Relaxed structures from a DFT study of Fe on Ga's site next to Zn on Ga's site in GaN (P63mc)

They can include metastable forms and reference structures, such as a clean host or a free molecule. Learned potentials proposed many of the starting structures, and made any amorphous part.

A periodic cell (FeGa76N78Zn, charge -1, net moment 5 μB), relaxed in HSE06:
156
Lattice="11.1438 -2.7574 5.1846 -1.592 -8.2721 10.3692 6.3679 -5.5148 -10.3692" pbc="T T T"
N 8.025 -6.397 -8.44
Zn 6.371 -7.355 -7.777
N 9.554 -7.352 -5.821
N 12.738 -7.353 -5.82
N 4.773 -4.592 -5.821
N 6.366 -7.352 -5.746
Ga 6.366 -9.177 -5.188
Ga 4.786 -6.44 -5.19
Ga 7.947 -6.441 -5.188
Ga 11.141 -6.436 -5.187
N 15.849 -9.152 -3.253
N 6.365 -9.201 -3.219
N 9.544 -9.192 -3.23
N 12.716 -9.193 -3.229
N 4.766 -6.43 -3.22
N 7.965 -6.431 -3.219
N 11.143 -6.433 -3.231
N 3.182 -3.675 -3.235
N 6.366 -3.677 -3.23
Ga 4.776 -10.113 -2.59
Ga 7.955 -10.112 -2.592
Ga 11.135 -10.11 -2.593
Ga 14.329 -10.103 -2.597
Ga 6.365 -7.354 -2.607
Ga 9.551 -7.352 -2.594
Ga 12.737 -7.354 -2.597
Ga 15.916 -7.359 -2.597
Ga 4.772 -4.596 -2.592
Ga 7.959 -4.598 -2.592
N 6.37 -12.863 -0.647
N 4.778 -10.107 -0.635
N 7.962 -10.11 -0.636
N 11.141 -10.111 -0.638
N 14.322 -10.111 -0.636
N 3.184 -7.356 -0.636
N 6.368 -7.352 -0.642
N 9.554 -7.353 -0.638
N 12.736 -7.353 -0.641
N 4.778 -4.594 -0.637
N 7.961 -4.593 -0.636
N 11.144 -4.595 -0.641
N 3.196 -1.841 -0.647
Ga 4.78 -11.949 0.003
Ga 7.958 -11.95 0.004
Ga 11.143 -11.949 0.001
Ga 14.331 -11.947 -0.004
Ga 3.184 -9.193 0.001
Ga 6.369 -9.189 -0.003
Ga 9.552 -9.191 0.001
Ga 12.737 -9.193 -0.003
Ga 4.777 -6.434 -0.003
Ga 7.959 -6.435 -0.006
Ga 11.145 -6.434 -0.003
Ga 14.33 -6.435 -0.004
Ga 3.182 -3.675 0.001
Ga 6.367 -3.675 0
Ga 9.553 -3.677 0.001
Ga 1.601 -0.919 0.016
N 7.96 -6.435 1.947
N 11.145 -6.434 1.948
N 9.57 -14.707 1.956
N 4.778 -11.947 1.955
N 7.968 -11.934 1.956
N 11.145 -11.947 1.955
N 14.327 -11.95 1.955
N 3.187 -9.194 1.956
N 6.369 -9.189 1.954
N 9.554 -9.187 1.953
N 12.733 -9.192 1.952
N 1.601 -6.447 1.955
N 4.779 -6.433 1.953
N 3.186 -3.677 1.954
N 6.368 -3.676 1.953
N 9.554 -3.678 1.954
Ga 6.373 -12.882 2.586
Ga 9.55 -12.869 2.59
Ga 12.737 -12.868 2.593
Ga 4.779 -10.116 2.591
Ga 7.962 -10.106 2.593
Ga 11.143 -10.108 2.593
Ga 14.326 -10.11 2.593
Ga 3.188 -7.355 2.591
Ga 6.369 -7.351 2.592
Ga 12.736 -7.353 2.591
Ga 9.553 -7.349 2.591
Ga 1.579 -4.592 2.585
Ga 4.772 -4.592 2.592
Ga 7.958 -4.598 2.59
Ga 11.149 -4.597 2.598
Ga 3.176 -1.829 2.586
Ga 6.373 -1.838 2.595
N 14.329 -15.6 4.535
N 6.37 -12.866 4.548
N 9.552 -12.867 4.546
N 12.732 -12.862 4.547
N 1.591 -10.107 4.546
N 4.776 -10.112 4.547
N 7.96 -10.109 4.547
N 11.143 -10.107 4.547
N 3.185 -7.354 4.547
N 6.365 -7.357 4.546
N 9.548 -7.354 4.537
N 12.744 -7.361 4.537
N 1.59 -4.598 4.547
N 4.77 -4.595 4.546
N 7.937 -4.608 4.535
N 11.169 -4.609 4.538
Ga 12.737 -14.703 5.189
Ga 4.776 -11.955 5.18
Ga 7.956 -11.95 5.182
Ga 11.141 -11.945 5.184
Ga 3.185 -9.192 5.183
Ga 6.367 -9.194 5.184
Ga 9.55 -9.186 5.187
Ga 12.738 -9.19 5.188
Ga 1.592 -6.43 5.181
Ga 4.776 -6.433 5.184
Ga 7.96 -6.436 5.186
Ga 11.149 -6.44 5.2
Ga 3.176 -3.674 5.18
Ga 6.364 -3.679 5.188
Fe 9.553 -3.678 5.197
N 12.728 -14.69 7.141
N 7.957 -11.951 7.138
N 11.14 -11.945 7.138
N 3.184 -9.192 7.136
N 6.365 -9.193 7.139
N 9.541 -9.203 7.139
N 11.143 -6.508 7.113
N 1.594 -6.436 7.137
N 4.773 -6.436 7.139
N 7.955 -6.436 7.139
Ga 9.55 -12.867 7.774
Ga 12.733 -12.862 7.776
Ga 1.591 -10.111 7.776
Ga 4.774 -10.112 7.776
Ga 7.958 -10.113 7.776
Ga 11.142 -10.104 7.772
Ga 0 -7.353 7.775
Ga 3.182 -7.355 7.777
Ga 6.37 -7.352 7.776
Ga 9.564 -7.348 7.77
N 4.779 -10.11 9.729
N 7.96 -10.112 9.731
N 11.144 -10.109 9.728
N 3.184 -7.354 9.732
N 6.367 -7.353 9.731
N 9.549 -7.355 9.731
Ga 11.143 -11.946 10.366
Ga 3.185 -9.194 10.373
Ga 6.369 -9.191 10.368
Ga 9.553 -9.187 10.364
N 11.145 -11.947 12.317
N 6.372 -9.191 12.321
N 9.553 -9.192 12.318
Ga 7.963 -10.108 12.96

A periodic cell (FeGa76N78Zn, net moment 4 μB), relaxed in HSE06:
156
Lattice="11.1438 -2.7574 5.1846 -1.592 -8.2721 10.3692 6.3679 -5.5148 -10.3692" pbc="T T T"
N 7.953 -6.434 -8.425
Ga 6.371 -7.356 -7.776
N 6.372 -7.353 -5.825
N 12.731 -7.355 -5.824
N 9.56 -7.279 -5.849
N 4.774 -4.598 -5.823
Ga 6.389 -9.198 -5.19
Zn 9.532 -9.144 -5.152
Ga 4.782 -6.438 -5.186
Ga 7.972 -6.43 -5.191
Ga 11.127 -6.42 -5.183
N 6.372 -9.195 -3.232
N 9.56 -9.192 -3.154
N 12.736 -9.188 -3.242
N 15.913 -9.193 -3.231
N 4.778 -6.436 -3.232
N 7.963 -6.433 -3.231
N 11.144 -6.427 -3.227
N 3.184 -3.676 -3.232
N 6.367 -3.676 -3.23
Ga 4.781 -10.11 -2.596
Ga 7.972 -10.108 -2.589
Ga 11.13 -10.112 -2.581
Ga 14.328 -10.117 -2.588
Ga 6.375 -7.357 -2.6
Ga 9.554 -7.361 -2.587
Ga 15.917 -7.352 -2.59
Ga 12.729 -7.344 -2.592
Ga 4.775 -4.598 -2.597
Ga 7.962 -4.599 -2.598
N 6.363 -12.869 -0.64
N 4.774 -10.112 -0.64
N 7.955 -10.117 -0.627
N 11.154 -10.116 -0.625
N 14.33 -10.111 -0.639
N 3.185 -7.353 -0.642
N 6.37 -7.356 -0.642
N 12.736 -7.353 -0.638
N 9.553 -7.346 -0.624
N 4.774 -4.596 -0.641
N 7.961 -4.595 -0.641
N 11.144 -4.596 -0.636
N 3.177 -1.837 -0.641
Ga 7.957 -11.951 0.003
Ga 11.145 -11.951 0.005
Ga 14.331 -11.951 0.001
Ga 4.776 -11.947 -0.001
Ga 3.186 -9.19 -0.001
Ga 6.368 -9.195 -0.001
Ga 9.552 -9.193 -0.009
Ga 12.739 -9.191 0.002
Ga 4.778 -6.438 -0.012
Ga 7.959 -6.436 -0.004
Ga 11.143 -6.434 0.002
Ga 14.327 -6.435 -0.001
Ga 3.183 -3.674 0
Ga 6.369 -3.672 -0.02
Ga 9.552 -3.677 -0.004
Ga 1.584 -0.918 -0.002
N 9.555 -14.703 1.944
N 1.595 -6.437 1.946
N 4.779 -6.44 1.944
N 6.372 -3.669 1.935
N 4.772 -11.951 1.952
N 7.959 -11.954 1.956
N 11.145 -11.95 1.957
N 14.329 -11.95 1.954
N 3.185 -9.191 1.954
N 6.366 -9.196 1.955
N 9.551 -9.193 1.952
N 12.739 -9.189 1.956
N 7.955 -6.436 1.955
N 11.144 -6.434 1.957
N 3.191 -3.676 1.957
N 9.546 -3.678 1.957
Ga 4.787 -4.598 2.549
Ga 6.366 -12.871 2.594
Ga 9.553 -12.868 2.596
Ga 12.737 -12.866 2.592
Ga 4.775 -10.113 2.592
Ga 7.961 -10.114 2.589
Ga 11.144 -10.109 2.589
Ga 14.33 -10.111 2.589
Ga 3.184 -7.351 2.587
Ga 6.366 -7.361 2.589
Ga 9.552 -7.356 2.586
Ga 12.737 -7.352 2.592
Ga 1.595 -4.599 2.6
Ga 7.95 -4.597 2.565
Ga 11.14 -4.596 2.589
Ga 3.184 -1.829 2.603
Ga 6.364 -1.831 2.583
N 14.319 -15.624 4.545
N 6.361 -12.854 4.546
N 9.563 -12.851 4.548
N 12.737 -12.865 4.547
N 1.593 -10.109 4.547
N 4.772 -10.111 4.546
N 7.965 -10.112 4.544
N 11.148 -10.103 4.543
N 6.375 -7.376 4.544
N 9.549 -7.35 4.543
N 3.193 -7.347 4.544
N 12.735 -7.347 4.546
N 1.571 -4.629 4.522
N 4.9 -4.637 4.513
N 7.914 -4.604 4.54
N 11.12 -4.594 4.544
Ga 12.735 -14.698 5.189
Ga 7.961 -11.951 5.181
Ga 4.773 -11.949 5.185
Ga 11.147 -11.94 5.185
Ga 3.184 -9.191 5.184
Ga 6.371 -9.21 5.185
Ga 9.554 -9.194 5.184
Ga 12.738 -9.188 5.181
Ga 4.792 -6.47 5.197
Ga 7.953 -6.461 5.191
Ga 1.593 -6.425 5.184
Ga 11.141 -6.434 5.185
Fe 6.357 -3.679 5.179
Ga 9.545 -3.661 5.195
N 12.734 -14.704 7.14
N 7.96 -11.948 7.138
N 11.145 -11.946 7.14
N 3.182 -9.19 7.137
N 6.37 -9.194 7.138
N 9.554 -9.191 7.138
N 1.592 -6.436 7.14
N 4.781 -6.437 7.141
N 7.96 -6.437 7.138
N 11.145 -6.433 7.133
Ga 9.552 -12.865 7.777
Ga 12.735 -12.863 7.777
Ga 1.59 -10.11 7.774
Ga 4.775 -10.11 7.772
Ga 7.963 -10.112 7.777
Ga 11.149 -10.108 7.779
Ga 0.002 -7.351 7.774
Ga 3.181 -7.351 7.777
Ga 6.369 -7.358 7.783
Ga 9.559 -7.354 7.78
N 4.775 -10.106 9.725
N 7.961 -10.11 9.732
N 11.145 -10.118 9.732
N 3.184 -7.351 9.73
N 6.37 -7.355 9.733
N 9.553 -7.352 9.732
Ga 11.143 -11.95 10.37
Ga 3.181 -9.188 10.365
Ga 6.369 -9.192 10.367
Ga 9.557 -9.191 10.367
N 11.139 -11.951 12.325
N 6.368 -9.191 12.323
N 9.55 -9.193 12.323
Ga 7.959 -10.108 12.958

A periodic cell (FeGa76N78Zn, net moment 4 μB), relaxed in HSE06:
156
Lattice="11.1438 -2.7574 5.1846 -1.592 -8.2721 10.3692 6.3679 -5.5148 -10.3692" pbc="T T T"
N 8.017 -6.394 -8.451
Zn 6.427 -7.387 -7.78
N 9.55 -7.35 -5.827
N 12.74 -7.355 -5.817
N 6.35 -7.343 -5.777
N 4.772 -4.595 -5.833
Ga 6.363 -9.179 -5.193
Ga 4.777 -6.435 -5.181
Ga 7.946 -6.435 -5.194
Ga 11.137 -6.433 -5.188
N 15.806 -9.128 -3.313
N 6.364 -9.194 -3.229
N 9.544 -9.189 -3.235
N 12.712 -9.189 -3.228
N 4.766 -6.428 -3.223
N 7.958 -6.432 -3.229
N 11.139 -6.433 -3.232
N 3.185 -3.676 -3.238
N 6.364 -3.678 -3.233
Ga 4.776 -10.109 -2.594
Ga 7.954 -10.109 -2.596
Ga 11.125 -10.113 -2.592
Ga 14.284 -10.126 -2.59
Ga 6.364 -7.352 -2.602
Ga 9.546 -7.352 -2.596
Ga 12.728 -7.348 -2.592
Ga 15.911 -7.308 -2.594
Ga 4.774 -4.594 -2.589
Ga 7.957 -4.598 -2.595
N 6.374 -12.859 -0.65
N 3.19 -1.841 -0.65
N 4.777 -10.108 -0.638
N 7.961 -10.108 -0.641
N 11.141 -10.112 -0.639
N 14.325 -10.108 -0.646
N 3.185 -7.354 -0.637
N 6.368 -7.351 -0.64
N 9.551 -7.352 -0.639
N 12.735 -7.352 -0.64
N 4.779 -4.593 -0.634
N 7.96 -4.595 -0.637
N 11.145 -4.595 -0.64
Ga 11.143 -11.95 0.001
Ga 14.331 -11.951 -0.003
Ga 4.798 -11.939 0.006
Ga 7.965 -11.946 0.001
Ga 3.186 -9.19 0.002
Ga 6.371 -9.187 -0.003
Ga 9.55 -9.191 -0.002
Ga 12.731 -9.191 -0.002
Ga 4.776 -6.433 -0.001
Ga 7.959 -6.433 -0.003
Ga 11.142 -6.434 -0.006
Ga 14.326 -6.431 -0.004
Ga 3.183 -3.675 -0.001
Ga 6.37 -3.678 0.005
Ga 1.609 -0.907 0.003
N 12.735 -9.194 1.949
N 11.146 -6.437 1.948
N 9.569 -14.708 1.954
N 11.147 -11.95 1.955
N 4.78 -11.943 1.955
N 7.968 -11.935 1.953
N 14.328 -11.948 1.952
N 3.187 -9.192 1.955
N 6.371 -9.187 1.953
N 9.555 -9.189 1.951
N 1.599 -6.445 1.953
N 4.779 -6.433 1.954
N 7.962 -6.431 1.958
N 3.186 -3.676 1.952
N 6.378 -3.681 1.967
N 9.557 -3.68 1.954
Ga 6.378 -12.875 2.587
Ga 9.552 -12.868 2.589
Ga 12.739 -12.867 2.592
Ga 4.781 -10.104 2.593
Ga 7.964 -10.106 2.592
Ga 11.144 -10.111 2.59
Ga 14.326 -10.11 2.594
Ga 3.187 -7.353 2.591
Ga 6.368 -7.351 2.592
Ga 9.555 -7.355 2.588
Ga 12.74 -7.355 2.585
Ga 1.583 -4.596 2.581
Ga 4.773 -4.594 2.591
Ga 7.972 -4.597 2.592
Ga 11.155 -4.6 2.574
Ga 3.181 -1.829 2.581
Ga 6.373 -1.839 2.597
N 6.369 -12.865 4.544
N 9.553 -12.868 4.545
N 12.739 -12.87 4.547
N 1.593 -10.106 4.545
N 4.776 -10.11 4.546
N 7.96 -10.11 4.546
N 11.146 -10.111 4.544
N 3.186 -7.351 4.546
N 6.367 -7.354 4.547
N 9.549 -7.36 4.536
N 12.743 -7.356 4.533
N 1.59 -4.592 4.541
N 4.78 -4.595 4.547
N 11.143 -4.594 4.529
N 14.342 -15.637 4.575
N 7.978 -4.602 4.579
Ga 12.731 -14.703 5.193
Ga 4.779 -11.951 5.18
Ga 7.958 -11.95 5.182
Ga 11.143 -11.948 5.183
Ga 3.186 -9.189 5.184
Ga 6.368 -9.195 5.185
Ga 9.552 -9.196 5.186
Ga 12.737 -9.191 5.186
Ga 7.964 -6.459 5.195
Ga 11.144 -6.453 5.188
Ga 1.592 -6.427 5.178
Ga 4.775 -6.434 5.186
Ga 3.177 -3.672 5.177
Ga 6.36 -3.672 5.195
Fe 9.573 -3.69 5.198
N 12.721 -14.687 7.141
N 7.955 -11.952 7.138
N 11.139 -11.945 7.137
N 3.186 -9.192 7.137
N 6.365 -9.195 7.14
N 9.541 -9.203 7.138
N 11.137 -6.503 7.104
N 1.594 -6.433 7.133
N 4.774 -6.436 7.14
N 7.954 -6.441 7.143
Ga 9.549 -12.866 7.773
Ga 12.731 -12.851 7.777
Ga 1.595 -10.111 7.771
Ga 4.775 -10.113 7.778
Ga 7.957 -10.115 7.777
Ga 11.141 -10.104 7.772
Ga 3.182 -7.354 7.776
Ga 6.363 -7.36 7.781
Ga 9.562 -7.357 7.773
Ga 0.005 -7.35 7.771
N 4.78 -10.113 9.735
N 7.96 -10.112 9.733
N 11.144 -10.107 9.729
N 3.185 -7.354 9.73
N 6.368 -7.356 9.735
N 9.55 -7.356 9.731
Ga 7.96 -11.949 10.363
Ga 11.145 -11.944 10.363
Ga 3.185 -9.193 10.371
Ga 6.371 -9.194 10.374
Ga 9.552 -9.19 10.366
N 11.148 -11.946 12.317
N 6.379 -9.197 12.335
N 9.551 -9.194 12.326
Ga 7.97 -10.118 12.96
